PdTaNbSe6, sheet, +4.8% biaxial strain in its plane / DFT-LDA (remark: doubtful) / energy relative to the unstrained structure 42.12 meV/atom
lithium tantalum niobium oxide Li2TaNbO6 (space group No. 148), +2% uniaxial deformation along [11-20] / MACE-MPA-0 (machine-learned potential) / energy relative to the unstrained structure 2.973 meV/atom / axial stress under uniaxial loading (tensile positive) 4.322 GPa